Q: What does optB88-vdW//rev-vdW-DF2 give for Ru(acac)2(CO) adsorbed on Ru(10-15) (acac: acetylacetonate) (remark: the same calculation in rev-vdW-DF2 missed its lab check)?
A: The ΔE_form (ref. Ru(s), CH4(g), H2O(g), H2(g)) is 7.49 eV.